First-principles data

* (103)-oriented tetragonal diiron boride surface: r2SCAN work function 4.41 eV [observed: Fe2B (I4/mcm): work function 3.3 eV]
* Cs2HgPb in I-42d: r2SCAN net magnetization 0.00 μB/atom
* YCe2LaO6 in #156: r2SCAN ρ_calc 6.53 g/cm³, E_hull (compound itself excluded from the hull) 46 meV/atom, cohesive energy per atom 6.97 eV per atom
* InSc2N2 in #59: r2SCAN ρ_calc 5.38 g/cm³, E_hull (compound itself excluded from the hull) 16 meV/atom, cohesive energy per atom 5.73 eV per atom, density of states at the Fermi energy 0.11 per eV per atom